DFT results

MnPt3 (0001) surface (P63/mmc, hexagonal), thickness t = 6.8 Å
functional: DFT-HSE06
calculated band-gap energy: 0.00 eV

Ba2AuSn3 (Fmmm), Pd substituting for Au, 1 in 4
functional: DFT-HSE06
substitution energy E_sub: -0.37 eV

AgBa2Sb4Zn3 (C222, orthorhombic), Ge replacing Sb (Ge(Sb)) (site 1 of 3), 1 out of 12
functional: DFT-HSE06
substitution energy E_sub: 0.22 eV

In3Pt2Y2 (0 0 1) surface (C2/m, monoclinic), thickness t = 20.3 Å
functional: HISS
calculated band-gap energy: 0.00 eV

Al2Cu4Ni (11-20) surface (R3m, rhombohedral), thickness t = 6.6 Å
functional: EV93
workfunction: 3.92 eV

Cu4RhSc (F-43m, cubic), Lu replacing Sc (Lu(Sc)), 1 out of 4
functional: rev-vdW-DF2
near-Fermi-level density of states (DOS, window half-width ≈ 0.4 eV): 0.609 states/eV per atom

AlGaScZn (Pmmm, orthorhombic), Ti replacing Sc (Ti(Sc)), 1 out of 8
functional: r²SCAN+D3(BJ)-ATM+SOC
near-Fermi-level density of states (DOS, window half-width ≈ 0.4 eV): 0.293 states/eV per atom

anatase titanium(IV) oxide, Ru replacing Ti (Ru(Ti)), 1 out of 10
functional: DFT-PBEsol
cell spin magnetic moment: 2 μ_B
maximum local spin moment: 1.048 μ_B

trigonal potassium hexahydridosilicate, neutral vacant Si site (Va(Si)), 54-atom host supercell
functional: DFT-r2SCAN
calculated largest eigenvalue gap in the neighborhood of the Fermi level: 2.062 eV
calculated E_LUMO − E_HOMO: 2.062 eV

CGaMnTi (P-6m2, hexagonal), neutral vacant Mn site (Va(Mn)), supercell size: 32 atoms, reference: pure elements
functional: DFT-r2SCAN
defect formation enthalpy ΔHf: 2.50 eV

CuLa2Sn6 (0 1 0) surface (Amm2, orthorhombic), thickness t = 8.9 Å
functional: MS-PBEl
workfunction: 3.82 eV

LaCuO3 (R-3c), Sb substituting for Cu, 1 in 8
functional: DFT-r2SCAN
lattice parameter along the a axis: 5.551 Å
c-axis lattice parameter: 13.31 Å
mean dopant–neighbour distance over the 6 closest atoms: 1.962 Å
change in average atomic volume: 3.366 %